Simulation summary

Hf2RuNi (P4/mmm), (110) surface, 6.7 Å film | GGA-PBEsol | density of states N(E) averaged over approximately E_F ± 0.2 eV 0.675 states/eV per atom
vanadium boride (V3B4) (Immm, no. 71) | MACE-MPA-0 (machine-learned potential) | enthalpy of formation -0.82 eV atom⁻¹; vs expt.: formation enthalpy -486.6 kJ/mol, or -0.72047 eV/atom (298 K)
thorium cobalt arsenide (ThCo2As2), (100)-oriented slab, around 8 Å in thickness, indices relative to the ordered structure's axes | LDA | calculated E_g 0.00 eV
cobalt arsenide (CoAs2) (P-1, no. 2), neutral v_Co defect, periodic cell with 36 atoms | GGA-PBEsol | average outward movement of the atoms coordinating the defect site -0.042 Å | largest displacement of a host atom 0.166 Å
AlB2N2P (Imm2), (100) surface, 8.0 Å film | r²SCAN (remark: doubtful: it includes the strain energy of another functional's geometry) | E_surf 0.43 J/m2
TiKPBr2 (P-6m2, no. 187) | r²SCAN | density of states N(E) averaged over approximately E_F ± 0.4 eV 0.262 states/eV per atom
Bi4AsTe3SeBr (Cm, no. 8) | PBE+D3 (remark: doubtful: it includes the strain energy of another functional's geometry) | enthalpy of mixing ΔH_mix from the C2/m end members Bi4AsTe4Br and Bi4AsSe4Br 4.569 meV per atom
In6P3Sb2As (P31m, no. 157) | GGA-PBEsol | enthalpy of formation -0.12 eV atom⁻¹
MgPbSeTe (R3m, no. 160), Ga_Pb defect, 1 of 7 replaced | GGA-PBEsol | energy of substitution 0.72 eV
rock-salt LaSb (Fm-3m), (110) surface, 6.8 Å film | r²SCAN | density of states N(E) averaged over approximately E_F ± 0.2 eV 0.452 states/eV per atom
Ti3MoCo2 intermetallic (Fmm2, no. 42), (110) facet, 4.3 Å thick film | PET-OMat-S (machine-learned potential) | E_surf 1.99 J/m2
GeSiO4 (Cmmm), (010) surface, 6.2 Å film | rigid-ion Morse (force field) | E_surf 1.68 J/m2
Cu2InAlO4 (P-3m1), neutral Al-on-Cu antisite, 32-atom cell, from the pure elements | PET-OMat-S (machine-learned potential) | defect formation enthalpy ΔH_f -0.59 eV
Ca2PtZn intermetallic (Amm2, no. 38) | GGA-PBEsol | density of states N(E) averaged over approximately E_F ± 0.2 eV 0.555 states/eV per atom | mean Fermi speed 4.962 10⁵ m/s
NaCl-type ScS(001) surface, 10.3 Å thick film | LDA | workfunction 2.98 eV
ZrAl2Ru3 intermetallic (P-3m1, no. 164) | GGA-PBE | volume 15.0 Å^3/atom